First-principles data

crystal & case & functional & remark & d_Cl-Hf [Å] & z − z(top heavy atom of the adsorbate-free surface) [Å] \\
\hline
bare β-Si₃N₄ (0001) surface & Cl atom (bonded to Hf) of intact adsorbed HfCl4, adsorption density 0.67 nm⁻² & r2SCAN+rVV10 & the surface is metastable, as it has a lower form; partly dissociated, with a bond stretched by over 18% & 2.38 & 3.2 \\